Compound, Space group, System, Method, Remark, Result
orthorhombic MgZn2O3, "Imm2, #44", point defect Ho(Zn), HSE06 hybrid DFT, 4f levels left out, ε(1+/0) − E_v 3.14 eV; donor ionization energy (1+/0) 0.06 eV
rhombohedral Cd5SeS4, "R3m, #160", "point defect V(Cd), 3a (0, 0, 0)", r2SCAN+rVV10 with HSE06 band edges, further charges may be stable, ε(1-/2-) − E_v 1.22 eV; E_c − ε(1-/2-) 0.50 eV